{"compound": "SnSSe (S-Sn-Se from the bottom) on ZrSe2 bilayer sliding from AbC AcB to AbC BaC stacking", "system": "site letters run upward, cations lowercase and anions uppercase, layers constrained to equal in-plane lattice constants", "method": "HSE06-D3(BJ) on r²SCAN+rVV10 geometries", "remark": "not checked against measurements", "change in the electrostatic potential step (vacuum above minus below) [mV]": -89.3, "switchable 2D polarization (half the magnitude of the change in the vertical dipole per area) [pC/m]": 0.396}